First-principles data

a free-standing (100) film of 6 cation layers cut from polar orthorhombic (Pca21) HfO2, polar axis c, with 3 H2O taken up on each face per 25 Å² cell | r2SCAN+rVV10 (remark: not checked against measurements; some molecules are loosely bound and turn easily; sensitive to the arrangement of H) | avg. bond length (cation layer no. 1 from the higher-vacuum-level surface): 2.130 Å | avg. bond length (cation layer no. 2 from the higher-vacuum-level surface): 2.131 Å | avg. bond length (cation layer no. 3 from the higher-vacuum-level surface): 2.131 Å | avg. bond length (cation layer no. 4 from the higher-vacuum-level surface): 2.131 Å | avg. bond length (cation layer no. 5 from the higher-vacuum-level surface): 2.131 Å | avg. bond length (cation layer no. 6 from the higher-vacuum-level surface): 2.130 Å
substrate-free film of 5 cation layers cut parallel to (0001) from a wurtzite-type ZnO crystal (P63mc), bare, faces named by its polarization as cut | r2SCAN+rVV10 (remark: not checked against measurements; the film left that phase as it relaxed, and what it became depends on the search) | average bond length in cation layer 1 from the positive polar surface: 1.873 Å | average bond length in cation layer 2 from the positive polar surface: 1.874 Å | average bond length in cation layer 3 from the positive polar surface: 1.875 Å | average bond length in cation layer 4 from the positive polar surface: 1.874 Å | average bond length in cation layer 5 from the positive polar surface: 1.873 Å
M-phase (P21/c) Hf0.5Zr0.5O2 (001) film with 6 layers of metal ions and vacuum on both sides, Hf and Zr occupying alternate planes, relaxed in-plane cell vectors, as-cleaved areas used, adsorbate-free | r2SCAN+rVV10 (remark: not checked against measurements; the film left that phase as it relaxed, and what it became depends on the search) | ⟨d_bond⟩ in cation layer 1 from the surface (both faces averaged): 2.069 Å | ⟨d_bond⟩ in cation layer 2 from the surface (both faces averaged): 2.112 Å | ⟨d_bond⟩ in cation layer 3 from the surface (both faces averaged): 2.121 Å
substrate-free film of 6 cation layers cut parallel to (10-10) from a wurtzite-type AlN crystal (P63mc), 2 by 1 cell, each surface having taken up 2 H2O for every 31 Å² | r2SCAN+rVV10 (remark: not checked against measurements) | ⟨d_bond⟩ in cation layer 1 from the surface (both faces averaged): 1.857 Å | ⟨d_bond⟩ in cation layer 2 from the surface (both faces averaged): 1.889 Å | ⟨d_bond⟩ in cation layer 3 from the surface (both faces averaged): 1.888 Å
polar o-phase (Pca21) ZrO2 (010) film with 6 layers of metal ions and vacuum on both sides, in-plane variable-cell relaxation, area A taken as cut, bare surfaces, polar axis ∥ [001] | r2SCAN+rVV10 (remark: not checked against measurements) | ⟨d_bond⟩ in cation layer 1 from the surface (both faces averaged): 2.087 Å | ⟨d_bond⟩ in cation layer 2 from the surface (both faces averaged): 2.148 Å | ⟨d_bond⟩ in cation layer 3 from the surface (both faces averaged): 2.155 Å
isolated slab of 10 cation layers cleaved from bulk rutile SnO2 (P42/mnm) along the (100) plane, bare surfaces | r2SCAN+rVV10 (remark: not checked against measurements) | ⟨d_bond⟩ in cation layer 1 from the surface (both faces averaged): 2.046 Å | ⟨d_bond⟩ in cation layer 2 from the surface (both faces averaged): 2.061 Å | ⟨d_bond⟩ in cation layer 3 from the surface (both faces averaged): 2.062 Å | ⟨d_bond⟩ in cation layer 4 from the surface (both faces averaged): 2.062 Å | ⟨d_bond⟩ in cation layer 5 from the surface (both faces averaged): 2.062 Å
freestanding corundum-type Ga2O3 (α phase, R-3c) nanosheet with (01-12) faces and a thickness of 14 cation layers, Miller indices referred to a 5.0 × 5.0 × 13.4 Å cell, clean surface | r2SCAN+rVV10 (remark: not checked against measurements) | ⟨d_bond⟩ in cation layer 1 from the surface (both faces averaged): 1.940 Å | ⟨d_bond⟩ in cation layer 2 from the surface (both faces averaged): 1.995 Å | ⟨d_bond⟩ in cation layer 3 from the surface (both faces averaged): 1.977 Å | ⟨d_bond⟩ in cation layer 4 from the surface (both faces averaged): 1.983 Å | ⟨d_bond⟩ in cation layer 5 from the surface (both faces averaged): 1.985 Å | ⟨d_bond⟩ in cation layer 6 from the surface (both faces averaged): 1.984 Å
a free-standing (100) film of 5 cation layers cut from rutile (P42/mnm) GeO2, bare | r2SCAN+rVV10 (remark: not checked against measurements) | ⟨d_bond⟩ in cation layer 1 from the surface (both faces averaged): 1.861 Å | ⟨d_bond⟩ in cation layer 2 from the surface (both faces averaged): 1.885 Å | ⟨d_bond⟩ in cation layer 3 from the surface (both faces averaged): 1.889 Å
a free-standing (001) film of 6 cation layers cut from anatase (I41/amd) TiO2, 2×2 cell, with 6 HF taken up on each face per 57 Å² cell | r2SCAN+rVV10 (remark: not checked against measurements) | ⟨d_bond⟩ in cation layer 1 from the surface (both faces averaged): 1.906 Å | ⟨d_bond⟩ in cation layer 2 from the surface (both faces averaged): 1.946 Å | ⟨d_bond⟩ in cation layer 3 from the surface (both faces averaged): 1.945 Å
free-standing rock-salt (Fm-3m) MgO(210) slab with 9 cation layers, bare surfaces | r2SCAN+rVV10 (remark: not checked against measurements) | ⟨d_bond⟩ in cation layer 1 from the surface (both faces averaged): 2.031 Å | ⟨d_bond⟩ in cation layer 2 from the surface (both faces averaged): 2.044 Å | ⟨d_bond⟩ in cation layer 3 from the surface (both faces averaged): 2.094 Å | ⟨d_bond⟩ in cation layer 4 from the surface (both faces averaged): 2.082 Å | ⟨d_bond⟩ in cation layer 5 from the surface (both faces averaged): 2.110 Å
unsupported monoclinic θ-Al2O3(-201) film (C2/m, 6 cation layers), Miller indices referred to a 11.8 × 2.9 × 5.6 Å cell, clean surface | r2SCAN+rVV10 (remark: not checked against measurements) | ⟨d_bond⟩ in cation layer 1 from the surface (both faces averaged): 1.829 Å | ⟨d_bond⟩ in cation layer 2 from the surface (both faces averaged): 1.836 Å | ⟨d_bond⟩ in cation layer 3 from the surface (both faces averaged): 1.850 Å